First-principles data

DFT-r2SCAN run on Th2Pd2Bi in P4/mbm finished: volume = 24.7 Å³/atom
r2SCAN+rVV10 run on FeVTe2 in No. 156 finished: barrier to sliding = 2.27 meV/Å², barrier to sliding, at the harder gap if there are two = 2.27 meV/Å²
DFT-r2SCAN run on SrPd2Ga2 in No. 129 finished: density = 7.33 g/cm³, energy above competing phases = 19 meV/atom, cohesive energy = 3.89 eV/atom, states at Fermi level = 0.48 per eV per atom
DFT-r2SCAN run on Zr3P in No. 86 finished: energy of formation = -0.94 eV/atom
DFT-r2SCAN run on delafossite CuGaO2 in No. 166 finished: shear modulus = 66 GPa, Young's modulus = 177 GPa
DFT-r2SCAN run on Fe2IrSi in F-43m finished: density = 11.31 g/cm³, energy above competing phases = 29 meV/atom, cohesive energy = 5.65 eV/atom, states at Fermi level = 0.41 per eV per atom
DFT-r2SCAN run on ScNiGa in No. 62 finished: energy of formation = -0.68 eV/atom
DFT-r2SCAN run on TiMo3B4 in Amm2 finished: energy of formation = -0.69 eV/atom
r2SCANh run on HfV3O9 in No. 14 (remark: the magnetic order is undecided) finished: largest atomic moment = 0.66 μB, magnetisation = 0.00 T, lead of parallel spins over the best other order = -1 meV per magnetic atom
DFT-r2SCAN run on Hf6PtSn2 in No. 189 (remark: −2.83 eV on another face) finished: adsorption energy of F by r2SCAN = -3.138 eV
the study of adsorption in HSE06+D4 (starting from r2SCAN's structures) run on TlAgTe (100) in No. 62 finished: adsorption energy of O by HSE06+D4 = 2.06 eV, adsorption energy of S by HSE06+D4 = 0.53 eV, adsorption energy of O less that of S by HSE06+D4 = 1.529 eV
G0W0@r2SCAN run on La3Si6N11 in No. 100 finished: computed band gap by G0W0 = 4.99 eV
DFT-r2SCAN run on Li3Cd2SbO6 in No. 12 finished: energy of formation = -1.74 eV/atom
DFT-HSE06 run on Cu2In2Se3S in No. 5 finished: computed band gap = 0.88 eV; vs lab value: CuInS0.5Se1.5 (alloy, I-42d): band gap = 1.0 eV (film, spray pyrolysis)
the study of a defect in HSE06 (with r2SCAN's lattice and size correction) run on BaGa4O7 in C2/c, Sb on Ga's site finished: defect's donor level by HSE06, below the conduction-band bottom = 2.48 eV, defect's deepest level by HSE06, from the nearer band edge = 1.81 eV
DFT-r2SCAN run on KTi3NbO9 in No. 31 finished: volume = 12.9 Å³/atom
DFT-r2SCAN run on ScTi4N5 in C2/m, (101) surface finished: surface energy = 1.50 J/m2
r2SCAN+D4 run on Y4TeS2 in No. 166 finished: elongation of the equilibrium shape = 1.1, flatness of the equilibrium shape = 1, mean surface energy of the equilibrium shape = 0.76 J/m², formation energy of a 5 nm particle = -1.572 eV per atom
an optimally tuned hybrid (PBE-based, with a spin-orbit correction) run on Sr3Si2As4 in No. 15 finished: computed excess of the least direct gap over the band gap, by the optimally tuned hybrid = 0.00 eV
DFT-r2SCAN run on AlTa2O6 in P42/mnm, (100) surface finished: surface energy = 1.23 J/m2
DFT-r2SCAN run on Ba3TiS5 in No. 140 finished: net moment = 0.00 μB/atom
DFT-r2SCAN run on tetragonal SrTiO3 in I4/mcm, neutral Ti vacancy, Ti-rich finished: defect formation energy = 14.23 eV
DFT-r2SCAN run on CuPtO2 in Pmna finished: largest atomic moment = 0.58 μB, magnetisation = 0.00 T, lead of parallel spins over the best other order = -33 meV per magnetic atom
DFT-r2SCAN run on AcSn5 in No. 71 finished: bulk modulus = 53 GPa
G0W0@r2SCAN run on NdZnSbO in No. 129, start: r²SCAN (remark: 4f levels left out) finished: least direct gap by G0W0 from r2SCAN = 0.94 eV, excess of the least direct gap over the band gap by G0W0 from r2SCAN = 0.03 eV
DFT-r2SCAN run on Ca16PdSi7O32 in No. 8 (remark: the magnetic order is undecided) finished: largest atomic moment = 0.71 μB, magnetisation = 0.03 T, lead of parallel spins over the best other order = 0.0 meV per magnetic atom
the study of a defect in HSE06 (on r2SCAN's structures) run on forsterite (Mg2SiO4) in No. 62, Mg_Si finished: defect's donor level by HSE06, below the conduction-band bottom = 5.99 eV, defect's acceptor level by HSE06, above the valence-band top = 1.51 eV, defect's deepest level by HSE06, from the nearer band edge = 2.53 eV
r2SCAN+U run on α-NiMoO4 finished: energy of formation = -1.74 eV/atom; vs lab value: formation enthalpy = -1.816 eV/atom (298 K)
DFT-r2SCAN run on K3Tl3Bi2 (010) in No. 63 (remark: on (010), next to K and Tl) finished: barrier to splitting gaseous H2 in r2SCAN = 0.964 eV, transition-state energy for splitting H2 in r2SCAN = 0.96 eV
DFT-r2SCAN run on HfZr3 (11-21) in No. 194 (remark: on (11−21), next to Hf and Zr) finished: energy of H2O's fragments side by side in r2SCAN = -3.77 eV
DD-r2SCANH with spin-orbit coupling run on CdAlSbSe in No. 160 finished: computed band gap = 1.29 eV
DFT-r2SCAN run on Sr24Hf3TcO32 in No. 221 finished: shear modulus = 58 GPa, Young's modulus = 145 GPa